{"compound": "gold diffusion along the Σ5 (310)[001] symmetric tilt grain boundary in fcc rhodium", "method": "r2SCAN", "remark": "this method missed its lab check", "vacancy-mediated migration barrier of substitutional Au on Rh sites along [001], as an Au–vacancy pair [eV]": 1.35, "vacancy-mediated migration barrier of substitutional Au on Rh sites along [1-30], as an Au–vacancy pair [eV]": 1.35}